DFT results

Task: estimate the SCAN result for MgSnSe2 (P3m1).
Answer: ΔHf -0.9 eV atom⁻¹

Task: estimate the r²SCAN result for monoclinic Li4Sr3Ge2N6 (C2/m).
Answer: ΔHf -0.7 eV atom⁻¹